At the LAK on r²SCAN geometries level, an In atom (neighbours O at 2.06, 2.13, 2.19, 2.22 and 2.22 Å; nearest metal Ga at 3.04 Å; 1.96 Å from the defect) at an O vacancy (charge +2; the missing O was bonded to 2 In, 1 Ga and 1 Zn; nearest metals In at 2.0 Å, Ga at 2.1 Å, In at 2.6 Å, Zn at 2.8 Å and Zn at 3.2 Å) in amorphous InGaZnO_x (In/Ga/Zn molar ratio 3/1/2) (remark: such values missed their lab check, which had only other elements; a learned potential made the glass; includes a lasting rearrangement of the glass) shows an indium-115 quadrupolar coupling C_Q of -81 MHz and a quadrupole asymmetry parameter η of 0.72. According to r²SCAN+rVV10 on rev-vdW-DF2 geometries, an ordered monolayer of the thiol C12H26S (R-SH → RS* + H*, R = dodecyl, H* on a surface anion) on bare hex-La2O3(0001) (coverage 4.99 molecules nm⁻², 2 per surface cell) (remark: this kind of calculation missed its lab check; such changes were mostly too negative; includes a rearrangement of the surface) has a ΔWF upon coating (vacuum-level offset, band bending not included) of -0.19 eV. At the RPBE level, scandium mononitride (ScN) (space group Fm-3m) (sheared along [110] on (001), cell otherwise free to relax) shows a τ_true(γ = 1.4%) of 2.27 GPa, a τ_true(γ = 3.5%) of 5.65 GPa, a τ_true(γ = 7%) of 11.1 GPa, a τ_true(γ = 10.5%) of 16.1 GPa, a τ_true(γ = 14%) of 20.3 GPa and a τ_true(γ = 17.5%) of 23.6 GPa. According to r²SCAN on r²SCAN+rVV10 geometries, the reaction Ca-O + HF → Ca-F + H-O of one molecule with one Ca-O bond in a-CaMgSi2O6 (single typical site, bond length 2.43 Å, first shell of target Ca: 7 O, of leaving O: 1 Si and 3 Ca, angles to the bond at O: 105°, 110°, 117°) (remark: not checked against measurements; a learned potential made the glass; other bonds change too; the search is unsure in glasses with a metal) has an encounter complex energy relative to the infinitely separated molecule and glass of -0.56 eV. According to HSE06, Sc on Hf's site next to Si on Hf's site in HfO2 (space group Pca21) (charge -2, spin 1/2, about C1 symmetry, nucleus: O with 1 Si at 1.69 Å, 1 Sc at 2.13 Å and 1 Hf at 2.17 Å, 1.69 Å from the atom with the most spin) (remark: the electron may be partly the host's own) has a ¹⁷O isotropic hyperfine coupling constant of -47.4 MHz, a ¹⁷O anisotropic HFCC A_aniso (A∥ = A_iso + 2A_aniso) of -8.72 MHz, an atomic spin population (Voronoi partitioning) of 0.053 electrons, a s contribution to the site's PAW-sphere spin magnetisation of 0.005 electrons and a p-projected spin magnetization within the atom's PAW sphere of 0.037 electrons. According to PBE0-D3(BJ)//ωB97X-D3(BJ), the gas-phase protolysis Rh(EtCp)(cod) + N2H4 → Rh(NH2NH)(cod) + EtCpH (EtCpH: 1-ethylcyclopentadiene, cod: 1,5-cyclooctadiene) (remark: the same calculation in ωB97M-V missed its lab check on transition metals' reaction enthalpies) has an enthalpy change from reactants to products at 298 K of 130.4 kJ/mol. At the PBEsol on r²SCAN+rVV10 geometries level, the 7-cation-layer free-standing (0001) slab of hexagonal wurtzite ZnO (P63mc) (2×2 supercell, 2 OH⁻ added on the face P points toward and 2 H⁺ on the opposite face, 1 substitutional Ca_Zn per 36 Å² in the middle layers) (remark: not checked against measurements; sensitive to the arrangement of H; its sign can depend on which middle layer the dopants took) shows an E_vac offset change vs. undoped film (P+ face minus P− face) of -0.15 eV. At the harmonic transition-state theory on RPBE//rev-vdW-DF2 level, the reaction Pt(CH3)2(CO)2* → Pt(CH3)2(CO)* + CO* on Pt(111) shows a log10 k_fwd (s⁻¹) at 200 °C of 12.3, a log10 k_fwd (s⁻¹) at 300 °C of 12.5, a log10 k_fwd (s⁻¹) at 400 °C of 12.6, a common logarithm of the rate constant of the back reaction in s⁻¹ per site, at 300 °C and unit coverages of 9.2 and a log10 of the reactive sticking coefficient at 300 °C of 0.0. According to r²SCAN + transition-state theory with a kT/h prefactor, an O monovacancy near the interface of ZnO(11-20) capped with amorphous Al2O3 (5.3 Å into the amorphous Al2O3 from interface 1, total charge 0, reaction: the O vacancy + H2 → 2 H on its cations) (remark: one path at one site in one model; not checked against measurements) has a log10(k_forward [s⁻¹]), ZPE included, at 125 °C of 5.6, a log10(k_forward [s⁻¹]), ZPE included, at 400 °C of 8.8, a log10 of the ZPE-corrected reverse rate constant in s⁻¹ at 125 °C of -9.0 and a log10 of the ZPE-corrected reverse rate constant in s⁻¹ at 400 °C of 0.2. At the rev-vdW-DF2 level, an ordered monolayer of the alkyne C20H38 (R-C≡CH → RCC* + ½ H2, R = octadecyl) on bare Ni(111) (5.5 molecules per nm², 2 per cell) (remark: not checked against measurements) shows a ΔE_rxn per molecule (vs uncoated surface + gas, negative if favourable) of -3.29 eV, a reaction energy per unit area relative to the uncoated surface and gas-phase molecules (negative = favorable) of -18.1 eV/nm² and a work function of the surface without the monolayer of 5.36 eV. At the PBEsol on HSE06 geometries level, N-site P adjacent to Ga-site Mn in gallium(III) nitride (GaN) (charge +1, spin 3/2, about Cs symmetry, nucleus: Ga with 4 N at 1.92 to 1.98 Å, 2.89 Å from the atom with the most spin, mean of 2 alike) shows an atomic spin population (Voronoi partitioning) of 0.009 electrons. At the r²SCAN+rVV10 with HSE06 band edges level, interstitial Cl in cadmium(II) telluride (CdTe) (remark: a lower state may be missing; spin-orbit coupling matters here, and is left out) shows a (+/−) charge transition level above the VBM of 0.62 eV and a (+/−) charge transition level below the CBM of 0.95 eV. At the HSE06-D3(BJ)//r²SCAN+rVV10 level, the etch step (*C)3CH + NF2(g) → (*C)3C• + NHF2(g) (NF2• taking H) on diamond(111) with one H on each top C atom (A_cell = 0.88 nm²) (remark: its k-points omit Γ, so the gap may be too wide) shows a calculated electronic gap of the starting thin slab model, counting surface states of 3.75 eV, an E_HOMO (slab, before reaction, vs. vacuum) of -4.41 eV, a lowest unoccupied level of the slab relative to the vacuum level before reaction of -0.66 eV, a calculated band gap of the thin slab at the transition state, including surface states of 1.85 eV, a calculated thin-slab band gap including surface states after the reaction step and removal of any gaseous product of 3.02 eV and a highest occupied orbital energy ε_HOMO of the slab relative to E_vac (post-step, any volatile product removed) of -4.52 eV. At the ωB97M-V//ωB97X-D3(BJ) level, the gas-phase dissociative electron attachment e⁻ + Co(C2Me2)(CO)2(NO) → Co(CO)2(NO)⁻ + MeC≡CMe (C2Me2: 2-butyne) (remark: not checked against measurements; spin-contaminated) shows a reaction threshold energy from thermochemistry at 0 K of -0.73 eV. According to binary-encounter-Bethe (BEB) theory on G0W0 levels//ωB97X-D3(BJ), gaseous Cr(C2Me2)(CO)4 (name: (2-butyne)tetracarbonylchromium) (remark: not checked against measurements) has a total ionization cross section at an incident electron energy of 50 eV of 24.0 Å², a total ionization cross section at an incident electron energy of 70 eV of 26.2 Å², a total ionization cross section at an incident electron energy of 100 eV of 26.3 Å², a total ionization cross section at an incident electron energy of 200 eV of 22.0 Å², a total ionization cross section at an incident electron energy of 500 eV of 13.5 Å² and a total ionization cross section at an incident electron energy of 1000 eV of 8.35 Å². According to HSE06, a near-interfacial V_O center in the SiO2 (amorphous)/β-Ga2O3(010) stack (within a-SiO2, 5.8 Å beyond interface 1, first shell of 2 Si) (remark: one site in one model; a metastable level; includes a wider rearrangement of the stack; not converged with the cell's size; this method missed its lab check; includes rebonding) has a vertical level above valence band of β-Ga2O3 (charge +1 to +2) of 0.66 eV, a structural relaxation energy after vertical charging, q = +1 to q = +2 of 2.45 eV and a ΔQ between the relaxed geometries of charge states +2 and +1 of 22.1 amu^½ Å. At the r²SCAN+rVV10 level, the reaction N-H* + VO(OiPr)3 → N-VO(OiPr)2* + iPrOH (first ligand exchange) on β-Si3N4(0001) with mixed NH2 (6.0 per nm²) and NH (6.0 per nm²) termination (in-plane supercell area 1.50 nm²) shows a transition-state Bader charge of the reacting H atom of 0.56 e, a transition-state Bader charge of the reacting V atom of 2.23 e and a transition-state Bader charge of the reacting O atom of -1.19 e. At the r2SCAN level, ruthenium oxide (RuO2) (space group P4_2/mnm) (rutile structure, shear on the (001) plane in the [010] direction, remaining stresses relaxed to zero) shows a τ_true(γ = 21%) of 25.0 GPa, a τ_true(γ = 24.5%) of 28.6 GPa, a τ_true(γ = 28%) of 31.9 GPa, a τ_true(γ = 31.5%) of 34.6 GPa, a τ_true(γ = 33.7%) of 35.6 GPa and a τ_true(γ = 35%) of 35.6 GPa. According to rev-vdW-DF2, the transition state for diffusion of F into the Si/Ti-terminated C54-TiSi2(131) surface (axes a < b < c, the most weakly bound atom of an adsorbed layer of 9.5 F atoms/nm² (7 per cell), with the others left on the surface, between its most stable site on the surface and that up to 2.15 Å deep) (remark: rough, as the saddle is mainly a motion of other atoms; the saddle leads to a state with another adatom moved) has a F local-mode frequency, lower of two normal to the migration path, host frozen of 307 cm^-1 and a higher frequency of the two F modes orthogonal to the reaction coordinate in a rigid host of 428 cm^-1. According to HSE06 on r²SCAN geometries, an O atom (bonded to 1 In and 3 Zn; to 1 In and 2 Zn without the defect; 2.98 Å from the defect) at an O vacancy (charge 0; the missing O was bonded to 2 In and 2 Zn; nearest metals In at 1.7 Å, Zn at 1.9 Å, Zn at 2.1 Å, In at 2.9 Å and Zn at 3.2 Å) in amorphous In-Zn oxide (In:Zn = 1:5) (remark: such values missed their lab check; a learned potential made the glass; it may ionize in a larger cell; the sign means little, as η is near 1) has a ¹⁷O quadrupole coupling constant (C_Q) of -1.39 MHz. At the collision-limit rate theory on PW6B95-D3(BJ)//ωB97X-D3(BJ) level, the gas-phase ligand exchange WH3(O)Cl + AlH3 → WH4(O) + AlH2Cl (remark: not checked against measurements; no saddle was found, and the real rate may be far lower; the pair may be trapped as a complex) shows an upper-bound log₁₀[k_∞(100 °C)/(cm³ molec⁻¹ s⁻¹)] of -13.3, an upper-bound log₁₀[k_∞(200 °C)/(cm³ molec⁻¹ s⁻¹)] of -12.2, an upper-bound log₁₀[k_∞(300 °C)/(cm³ molec⁻¹ s⁻¹)] of -11.6 and an upper-bound log₁₀[k_∞(400 °C)/(cm³ molec⁻¹ s⁻¹)] of -11.1. According to DD-RSH-CAM, Dy-site Ni in C-type dysprosium(III) oxide (substitutional site 8a, coordination number 6 with O ligands, mean bond length at the site 2.28 Å) has a distance between Ni and its nearest neighbor O in the +1 charge state of 2.09 angstrom, a Ni dopant offset from the lattice site at q = +1 of 0.23 angstrom, a distance between Ni and its nearest neighbor O in the 0 charge state of 2.04 angstrom, a Ni dopant offset from the lattice site at q = 0 of 0.00 angstrom, a distance between Ni and its nearest neighbor O in the -1 charge state of 2.19 angstrom and a Ni dopant offset from the lattice site at q = -1 of 0.02 angstrom. At the HSE06//r²SCAN+rVV10 level, the removal of one surface atom as SiO(g) on 4H-SiC(000-1) terminated by one H per top-layer C atom, after adsorption of 1.0 O nm⁻² (0.98 nm² slab cell) (remark: not checked against measurements; a rebuilt layer, which a real surface needn't reach; an upper bound; on the hexagonally stacked one of this polytype's two terraces) shows an energy required for removal at the least strongly held site found, any ligands being taken from the surface of 8.76 eV. At the TASK level, an O vacancy with 2 N in place of 2 O beside it near the interface of amorphous HfO2 on monolayer WSe2 (2.0 Å from interface 1 on the amorphous HfO2 side) (remark: one site in one model; the defect moves or rebonds away from this site; a nearby site is lower; a lower state of another sort isn't counted; includes a wider rearrangement of the stack; the same calculation in HSE06 missed its lab check) shows a defect level (+1/0) above the valence band edge of monolayer WSe2 of 0.88 eV. According to HSE06 at r²SCAN's lattice, P on the Ga site in gallium(III) phosphide (GaP) (charge +1, Td symmetry, local vibrational mode: the 2nd highest of 2, 3-fold degenerate, in a phonon gap) (remark: its lab check passed, but had no case like this; the cell may be too small) has a harmonic frequency calculated in the 64-atom host supercell with one k-point of 274 cm^-1. According to r²SCAN on r²SCAN+rVV10 geometries, an antipolar Pbca Hf0.5Zr0.5O2 (100) slab in vacuum (6 cation layers) (Miller indices referred to a 10.0 × 5.2 × 5.1 Å cell, alternating Hf and Zr planes, 1 O replaced by NH per 27 Å² cell on each surface) (remark: not checked against measurements; the bare film is only metastable) has a ΔE_rxn of the bare slab with NH3, evolving H2O, per O exchanged for NH (negative if exothermic) of 1.163 eV. At the r2SCAN level, an interfacial N dangling bond backed by two Si and one Ga, with H added, in Si3N4 on the polar faces of Al0.25Ga0.75N (amorphous Si3N4 on Al0.25Ga0.75N(0001) (metal polarity), interface 1, 1.4 Å into the Si3N4) (remark: one site in one model; this method missed its lab check) shows a bond length N-H (q = 0) of 1.028 angstrom, a harmonic N–H stretching wavenumber in charge state 0 of 3343 cm^-1, an anharmonic N–H stretching frequency, charge state 0 of 3184 cm^-1, a harmonic N-D stretch wavenumber at charge state 0 of 2443 cm^-1 and an anharmonic N-D stretching frequency, charge state 0 of 2358 cm^-1. At the r²SCAN+rVV10//rev-vdW-DF2 level, surface-bound Mo[N(CH3)2]4 on Mo5Si3(110) with silicon termination (remark: the same calculation in rev-vdW-DF2 missed its lab check on binding energies; some starts fell apart, so it may be short-lived) shows a G_ads (harmonic), 10 Pa, 200 °C of -0.92 eV, a G_ads (harmonic), 10 Pa, 300 °C of -0.56 eV and a G_ads (harmonic), 10 Pa, 400 °C of -0.21 eV. According to r2SCAN, an O atom (neighbours Ga at 1.85 Å (which has 4 O), Ga at 1.90 Å (3 O), Zn at 1.91 Å (3 O); 2.63 Å from the defect) at an O vacancy with one H 3.4 Å away (charge 0; as H on metal; the missing O was bonded to 1 Ga and 3 Zn; the metals nearest to the vacant site are Zn at 1.7 Å, Ga at 1.8 Å, Zn at 2.0 Å, In at 3.2 Å and Ga at 3.5 Å) in amorphous InGaZnO_x (In/Ga/Zn molar ratio 3/2/1) (remark: a learned potential made the glass; this form is never the stable one in HSE06) has an atomic s spin population ρ_s in the PAW sphere of 0.005 electrons and a p-projected spin density integrated over the atomic PAW sphere of 0.061 electrons. At the r²SCAN with a full core hole level, an O atom (neighbours Zn at 1.93 Å (which has 3 O), Zn at 1.94 Å (4 O), Zn at 1.95 Å (4 O), Zn at 2.15 Å (4 O)) in amorphous Ga-Zn-O with Ga:Zn = 1:5 (quenched sample no. 5, free of defects, convolved with a 1 eV broadening function, energies calibrated on the observed peak of ZnO) (remark: not checked against measurements; a learned potential made the glass) shows a X-ray absorption cross-section σ at O K-edge peak 1 of 3 of 0.95 Mb, a maximum cross-section σ_max of O K-edge absorption peak 2 of 3 of 0.86 Mb and an absolute height of the 3rd of 3 oxygen K-edge absorption peaks of 0.62 Mb. At the HISS level, an N vacancy near the interface of SiO2 on the polar faces of Al0.25Ga0.75N (3.9 Å into the Al0.25Ga0.75N from interface 1, the metal face, (0001), of Al0.25Ga0.75N against SiO2, total charge +2, reaction: H in the N vacancy → the vacancy + H on a nearby anion) (remark: one path at one site in one model; the products have a lower arrangement; not checked against measurements) shows a barrier height for the reverse reaction of 1.14 eV and a reaction energy (negative = exothermic) of 1.24 eV. According to PBE0-D3(BJ)/SMD//B3LYP-D4, the Si-H bond of Si(OH)3-H broken by aqueous OH⁻ in the presence of N(CH3)4⁺ (microsolvated by 3 additional H2O, c(preassociated etchant) = 1 mol/L, associative path) (remark: this method missed its lab check) has a ΔG(separated reactants → reactant complex) at 25 °C of -21.7 kJ/mol, a Gibbs free energy change at 25 °C from the separated reactants to transition state 1 (Si-O bond-forming step) of 31.7 kJ/mol, a Gibbs free energy change for forming the intermediate adduct from the separated reactants at 25 °C of 9.2 kJ/mol, a G(TS2) − G(separated reactants) for the Si–H bond-breaking and H-transfer step at 25 °C of 34.7 kJ/mol and a ΔG of the product complex vs. separated reactants (25 °C) of -92.8 kJ/mol.